InGaSeTe (R3m, rhombohedral) (+1% (0001) biaxial strain) was studied in PBE+D4, where its energy relative to the unstrained cell equals 1.388 meV/atom and its mean in-plane stress, positive in tension equals 0.754 GPa.

Within r2SCAN, PbSrTiZrO₆ (F4̄3m, cubic) (remark: doubtful: it includes the strain energy of another functional's geometry) is found to have a formation energy of -3.10 eV per atom.

Within r2SCAN, GaS (Fm-3m) is found to have a density of states within about 0.2 eV of the Fermi level of 0.405 states/eV per atom.

Within optB88-vdW, ordered MoS₀.₅Te₁.₅ (Imm2, orthorhombic) (ε_biax = +1% in the (010) plane, all other strains zero) is found to have an energy relative to the unstrained cell of 2.620 meV/atom and a mean in-plane stress, positive in tension of 1.617 GPa.

GeSi₅ (P3m1, trigonal) (under 3 GPa pressure) was studied in PBEsol, where its lattice constant a equals 3.834 Å, its lattice constant c equals 9.388 Å, its density equals 2.960 g/cm³ and its mean distance to the nearest neighbour equals 2.337 Å.

PbIn₂ZrO₆ (R32, rhombohedral) (under 4.5 GPa pressure) was studied in HSE06@PBE, where its calculated band gap equals 3.29 eV.

Within LDA, BaCaZr2O6 (Pm) is found to have a density of 5.364 g/cm³, a mean distance to the nearest neighbour of 2.143 Å, a lattice constant a of 4.186 Å, a lattice constant b of 5.806 Å, a lattice constant c of 5.806 Å and a β of the conventional cell of 90.06 °.

CaHfTa₂O₈ (P2, monoclinic) (ε_[001] = -2.4%, uniaxial) was studied in PBEsol, where its calculated smallest direct gap equals 4.033 eV.